DFT results

compound & case & functional & remark & in-plane normal stress of the equally strained bulk along the 3.02 Å lattice vector (positive in tension) [GPa] & bulk in-plane stress normal to the 3.02 Å cell axis at the film's strain (negative if compressive) [GPa] & absolute value of the bulk shear stress τ_xy at the film's strain (x along the 3.02 Å lattice vector, z along the film normal) [GPa] & in-plane surface stress τ in the direction of the 3.02 Å cell vector (positive in tension) [N/m] & surface stress perpendicular to the 3.02 Å cell edge (tensile positive) [N/m] & magnitude of the surface shear stress along the 3.02 Å cell edge [N/m] \\
\hline
freestanding (100)-oriented film of rocksalt MgO (Fm-3m, 8 cation layers thick) & biaxial strain ε = +2%, bare surfaces & r2SCAN+rVV10 & not checked against measurements & 6.46 & 6.46 & 0.00 & 3.65 & 3.65 & 0.00 \\